compound; symmetry; case; method; theoretical band gap [eV]; lab value
NbReGe2Si2; Cm; -; PBE; 0.00; -
BiSbTe3; -; sheet, under an in-plane biaxial strain of -1.5%; HSE06@PBE; 1.23; -
rock-salt rubidium chloride; -; P = 4.5 GPa; GW (G₀W₀@LDA); 8.20; RbCl (Fm-3m) at ambient pressure: band gap 8.3 eV
Ca4Bi2PN; Amm2; -; PBEsol; 0.00; -